F4KY (space group R-3m) / HSE06@PBE / calculated band gap 9.2 eV
Ga5InN6 (space group Cm), +1% uniaxial strain along [001] / HSE06@PBE / calculated band gap 2.3 eV
ordered Cs0.5Rb0.5GeI3 (space group Pm) / PBE0 / calculated band gap 3.5 eV
Al2NiTi (space group I4/mmm), +4.5% uniaxial strain along [001], other dimensions held / BLYP / calculated band gap 0.0 eV
MnP-type PtSi, at 1.5 GPa / revTPSS / calculated band gap 0.0 eV [measured: PtSi (B31, Pnma) at ambient pressure: band gap = 0 eV (a metal, no gap)]
La2ScTiO6 (space group P4/mmm) / DFT-PBE / calculated band gap 0.0 eV
AuInSb2 (space group R3m) / DFT-PBE / calculated band gap 0.0 eV
Al2NP (space group P-4m2), on the lattice of Ga2NP / hybrid DFT (HSE06) / calculated band gap 0.0 eV